Calculated properties

Ag2O2Sr (space group I4_1/amd, no. 141) (light: 405, lifetime: 1, gap: HSE06, bands: semilocal) was studied in a photovoltaic cell's simulation (drift-diffusion, with HSE06's gap and AMSET on r2SCAN's bands), where its cell efficiency under the laser at 405 nm equals 3.6 %, its open-circuit voltage under the laser at 405 nm equals 1.96 V, its short-circuit current per watt under the laser at 405 nm equals 39 mA/W and its fill factor under the laser at 405 nm equals 47 %.